bcc Ti by PBEsol => density of electronic states g(E) within roughly 0.2 eV on either side of the Fermi level 2.160 states/eV per atom, mean Fermi velocity ⟨v<sub>F</sub>⟩ 3.110 10⁵ m/s, elastic stiffness coefficient c<sub>11</sub> 101.3 GPa, elastic stiffness coefficient c<sub>12</sub> 120.2 GPa, elastic stiffness coefficient c<sub>44</sub> 38.58 GPa
Ti<sub>3</sub>Zn in Pmm2, biaxially strained by -0.75% in the (001) plane by LDA (VWN) => density of electronic states g(E) within roughly 0.2 eV on either side of the Fermi level 1.072 states/eV per atom, mean Fermi velocity ⟨v<sub>F</sub>⟩ 1.562 10⁵ m/s
NiSi in Pmmn, (001)-plane biaxial strain: +3.6%, cell clamped out of plane by PW91 => density of electronic states g(E) within roughly 0.2 eV on either side of the Fermi level 0.315 states/eV per atom, mean Fermi velocity ⟨v<sub>F</sub>⟩ 5.503 10⁵ m/s, E(ε) − E(0) 32.98 meV atom⁻¹, mean biaxial stress (tension positive) 11.64 GPa
TiAg in P-6m2 by PBE => density of electronic states g(E) within roughly 0.2 eV on either side of the Fermi level 1.402 states/eV per atom, mean Fermi velocity ⟨v<sub>F</sub>⟩ 2.546 10⁵ m/s
Ti<sub>2</sub>HfMoC<sub>4</sub> in P2/m by LAK => density of electronic states g(E) within roughly 0.2 eV on either side of the Fermi level 0.358 states/eV per atom
simple cubic Si, at p = 10 GPa by r²SCAN => density of electronic states g(E) within roughly 0.2 eV on either side of the Fermi level 0.372 states/eV per atom, mean Fermi velocity ⟨v<sub>F</sub>⟩ 13.81 10⁵ m/s
LaRu<sub>3</sub>Si<sub>2</sub> in P6/mmm, +3% uniaxial strain parallel to [0001] by PBE => density of electronic states g(E) within roughly 0.2 eV on either side of the Fermi level 0.946 states/eV per atom, E(ε) − E(0) 7.355 meV atom⁻¹, σ (uniaxial, tension positive) 4.900 GPa
Au<sub>3</sub>In<sub>2</sub>Ag in C2/m, at p = 2 GPa by rev-vdW-DF2 => density of electronic states g(E) within roughly 0.2 eV on either side of the Fermi level 0.264 states/eV per atom
WMoB<sub>2</sub> in I-4m2 by PBEsol => density of electronic states g(E) within roughly 0.2 eV on either side of the Fermi level 0.329 states/eV per atom
1T-WS<sub>2</sub> by LDA => density of electronic states g(E) within roughly 0.2 eV on either side of the Fermi level 0.402 states/eV per atom, mean Fermi velocity ⟨v<sub>F</sub>⟩ 4.317 10⁵ m/s, arithmetic mean of the Voigt and Reuss shear moduli 46.77 GPa, Young's modulus (Voigt–Reuss–Hill average) 114.0 GPa, polycrystalline Poisson's ratio ν (Hill average) 0.218 [measured: WS2 (P63/mmc): Young's modulus 302.4 GPa (monolayer)]
Ag<sub>3</sub>Cu<sub>3</sub>Sn<sub>2</sub> in Pmm2, (001)-plane biaxial strain: -3%, cell clamped out of plane by LDA (remark: doubtful: the k-mesh, or the interpolation on it, may be too coarse) => density of electronic states g(E) within roughly 0.2 eV on either side of the Fermi level 0.254 states/eV per atom
Ru<sub>4</sub>Ir in P-3m1, -0.5% uniaxial strain parallel to [0001] by PBE => density of electronic states g(E) within roughly 0.2 eV on either side of the Fermi level 0.833 states/eV per atom, E(ε) − E(0) 0.659 meV atom⁻¹, σ (uniaxial, tension positive) -2.929 GPa